Calculated properties

1. triclinic Al3 B1 O6 (P-1, #2): r2SCAN ρ<sub>calc</sub> 3.80 g/cm^3, decomposition energy (negative if stable) 138 meV/atom, cohesive energy per atom 6.41 eV/atom
2. Ni2Ga3 (P-3m1): r2SCAN ρ<sub>calc</sub> 7.98 g/cm^3, decomposition energy (negative if stable) -42 meV/atom, cohesive energy per atom 3.99 eV/atom, Fermi-level density of states 0.26 per eV per atom
3. NaLaTi2O6 (Pmn21): r2SCAN ρ<sub>calc</sub> 5.09 g/cm^3, decomposition energy (negative if stable) -1 meV/atom, cohesive energy per atom 6.46 eV/atom
4. trigonal Li1 Sc1 Te4 Zr1 (P3m1, #156): r²SCAN+D4 ρ<sub>calc</sub> 5.56 g/cm^3, Fermi-level density of states 0.27 per eV per atom
5. monoclinic O6 Si2 Sn1 (C2/c, #15): r²SCAN+rVV10 ρ<sub>calc</sub> 4.17 g/cm^3, decomposition energy (negative if stable) 51 meV/atom, cohesive energy per atom 5.99 eV/atom
6. monoclinic As2 Ba1 O11 Ta2 (Cm, #8): r2SCAN ρ<sub>calc</sub> 5.52 g/cm^3, decomposition energy (negative if stable) 7 meV/atom, cohesive energy per atom 5.88 eV/atom
7. tetragonal Ag2 As2 Ba1 (I4/mmm, #139): PBE ρ<sub>calc</sub> 6.97 g/cm^3, decomposition energy (negative if stable) 1 meV/atom, cohesive energy per atom 3.08 eV/atom, Fermi-level density of states 0.42 per eV per atom
8. monoclinic Cu2 O3 Zn2 (C2, #5): r2SCAN ρ<sub>calc</sub> 5.70 g/cm^3, decomposition energy (negative if stable) 178 meV/atom, cohesive energy per atom 3.73 eV/atom